First-principles data

MgZr₇O₁₅ (P1̄, no. 2), (13̄1)-oriented surface by DFT (r2SCAN) => E_vac − E_VBM 6.95 eV
Cs₂TlAsTe₃ (P2₁3, no. 198), (100)-oriented surface by r2SCAN+rVV10 => E_vac − E_VBM 4.20 eV
Tb₂MnVO₈ (I4̄m2, no. 119), (100)-oriented surface by r2SCAN+rVV10 (remark: 4f levels left out) => E_vac − E_VBM 6.23 eV
BiAsO3 (P21/c), (010) surface by r2SCAN+D4 => E_vac − E_VBM 5.71 eV
ZrCoBi (F-43m), (110) surface, no spin by DFT (r2SCAN) => E_vac − E_VBM 4.06 eV
anatase-type ZrO₂, (101)-oriented surface by DFT (r2SCAN) => E_vac − E_VBM 7.45 eV
CaGa₂Te₂S₂ (R3̄m, no. 166), (0001)-oriented surface by r2SCAN+rVV10 => E_vac − E_VBM 5.63 eV
ScTi(BO₃)₂ (P2₁/c, no. 14), (211̄)-oriented surface by DFT (r2SCAN) => E_vac − E_VBM 4.07 eV
ScSb3O6 (P21), (001) surface by r2SCAN+rVV10 => E_vac − E_VBM 6.18 eV
HfGeS₃ (Pnma, no. 62), (001)-oriented surface by DFT (r2SCAN) => E_vac − E_VBM 5.87 eV
ScInSe₂ (R3̄m, no. 166), (0001)-oriented surface by DFT (r2SCAN) => E_vac − E_VBM 4.53 eV
TlGeTe₂ (P2₁/c, no. 14), (110)-oriented surface by r2SCAN+rVV10 => E_vac − E_VBM 4.52 eV
XeF₂ (I4/mmm, no. 139), (110)-oriented surface by r2SCAN+rVV10 => E_vac − E_VBM 7.48 eV
Ge₃Se₂I₂ (R3̄m, no. 166), (0001)-oriented surface by r2SCAN+rVV10 => E_vac − E_VBM 5.16 eV
thortveitite (Sc2Si2O7) (C2/m), (110) surface by DFT (r2SCAN) => E_vac − E_VBM 7.48 eV
BaPdO₃ (P6₃/mmc, no. 194), (101̄0)-oriented surface by r2SCAN+rVV10 => E_vac − E_VBM 4.24 eV